Computed values

Co2Sc2Zn, thin (100)-oriented layer, about 10 Å thick (on the ordered crystal's own axes), with Ni for the outermost Co by r2SCAN meta-GGA => WF 3.9 eV
Ti4RhAg, (110) film, about 8 Å thick, with Cu for the outermost Rh by HISS (remark: doubtful) => WF 3.7 eV
RbKPt2O4 (Amm2), (010) surface, 11.8 Å film by r2SCAN+rVV10 (remark: doubtful) => WF 3.8 eV
rhombohedral AuPd2V(11-20) (No. 160), 4.1 Å film by HSE06 hybrid DFT => WF 4.5 eV
orthorhombic Ir5V(100) (No. 65), 3.8 Å film by r2SCAN+SOC => WF 5.2 eV
orthorhombic N2Ti2WZr(010) (No. 38), 3.5 Å film by MS0 => WF 3.6 eV
cubic IrMg2Nb(110) (No. 216), 4.5 Å film by r2SCAN+rVV10 => WF 3.8 eV
triclinic Au3GeSb(010) (No. 2), 12.4 Å film by DFT (PBEsol) => WF 4.6 eV
orthorhombic Ga2NiY(001) (No. 63), 6.6 Å film by SOGGA => WF 4.0 eV
Ir4Zn5, (110) film, about 11 Å thick ({100} on the underlying cubic axes) by DFT (PBEsol) => WF 5.2 eV
monoclinic C2N3Ti8(110) (No. 12), 15.3 Å film by HSE06 hybrid DFT => WF 3.3 eV
tetragonal CaRh2Y(110) (No. 123), 7.1 Å film by HSE03 => WF 3.6 eV
orthorhombic Au3Sb2(010) (No. 72), 5.7 Å film by DFT-LDA => WF 4.8 eV
Y3AlSe2 (Immm), (001) surface, 6.3 Å film by BLYP => WF 2.8 eV
hexagonal BaGaZn(11-20) (No. 194), 10.9 Å film by DFT (PBEsol) => WF 2.9 eV
tetragonal PdTa8(100) (No. 139), 4.8 Å film by DFT-LDA => WF 3.4 eV
tetragonal Co4Hf5Pd(101) (No. 123), 9.2 Å film by DFT-LDA => WF 4.4 eV
tetragonal RhSn2(101) (No. 140), 8.5 Å film by HSE06 hybrid DFT => WF 4.5 eV
tetragonal As4Ga3In2Sb(100) (No. 119), 6.3 Å film by DFT (PBEsol) (remark: doubtful) => WF 4.6 eV
triclinic Al4Cu7Ga(001) (No. 2), 12.6 Å film by HISS => WF 4.7 eV
tetragonal TaTi(100) (No. 129), 8.2 Å film by HSE06 hybrid DFT => WF 3.5 eV
NbS8Sn3, 2D sheet by HSE06 hybrid DFT (remark: doubtful) => WF 5.8 eV
orthorhombic In6Mg2Sr(100) (No. 71), 6.7 Å film by r2SCAN+SOC (remark: doubtful: the cells may differ in a second way, such as a distortion that only some of them made, so their differences needn't come from the stated change) => WF 3.6 eV
tetragonal PdPt2Ti2(100) (No. 127), 10.9 Å film by DFT (PBEsol) => WF 4.4 eV
tetragonal Rh2W(001) (No. 141), 11.5 Å film by rev-vdW-DF2 => WF 5.1 eV
hexagonal MgPdY(10-10) (No. 189), 19.2 Å film by HSE06 hybrid DFT => WF 3.0 eV
monoclinic GaLa3O(010) (No. 12), 8.7 Å film by r2SCAN+D3(BJ)-ATM => WF 2.6 eV
cubic tantalum monoxide(110) (No. 221), 6.9 Å film by r2SCAN meta-GGA => WF 3.4 eV
Bi4Sb2SeTe8, substitutional Ge impurity at the Sb site (Ge_{Sb}) in a sheet, 1 in 4 by MVS => WF 5.4 eV
tetragonal Bi2Pd4Sr(001) (No. 136), 10.9 Å film by r2SCAN+SOC => WF 3.8 eV
Hf2Fe3Sn (P63/mmc), (10-10) surface, 8.8 Å film by r2SCAN+SOC => WF 4.0 eV
AgPt4, thin (101)-oriented layer, about 10 Å thick ({531} on the underlying cubic axes) by r2SCAN meta-GGA => WF 5.2 eV